| formula | space group | lab value | functional | remark | refractive index n | double refraction |
|---|---|---|---|---|---|---|
| ZrSiO4 | I41/amd | refractive index = 1.92 (zircon, visible light), size of the birefringence = 0.059 (zircon, at 589 nm, high type) | GGA-PBE | of the electrons alone, at long wavelengths | 2.04 | 0.0602 |
| BaNiF₄ | Cmc2₁ | - | revPBE+D3 | of the electrons alone, at long wavelengths | 1.71 | 0.185 |